ordered Cs2Te1.5S1.5 in P1
functional: r2SCAN+rVV10
pressure dependence of the mean index of refraction d⟨n⟩/dP: 126.34 10⁻³ per GPa
maximum stress-optic coefficient: 153.2 per TPa
largest longitudinal-mode acousto-optic figure of merit: 1226.28 10⁻¹⁵ s³/kg
max. Brillouin FOM (n⁷p²/ρv): 8491 10⁻⁹ m² s/kg

K2ZnI4 in P21
functional: r2SCAN+rVV10
pressure dependence of the mean index of refraction d⟨n⟩/dP: 58.81 10⁻³ per GPa
maximum stress-optic coefficient: 17.4 per TPa
largest longitudinal-mode acousto-optic figure of merit: 74.29 10⁻¹⁵ s³/kg
max. Brillouin FOM (n⁷p²/ρv): 454.4 10⁻⁹ m² s/kg

VTl3O4 in P6_3
functional: r2SCAN+rVV10
pressure dependence of the mean index of refraction d⟨n⟩/dP: 118.95 10⁻³ per GPa
maximum stress-optic coefficient: 32.46 per TPa
largest longitudinal-mode acousto-optic figure of merit: 346.60 10⁻¹⁵ s³/kg
max. Brillouin FOM (n⁷p²/ρv): 2449.5 10⁻⁹ m² s/kg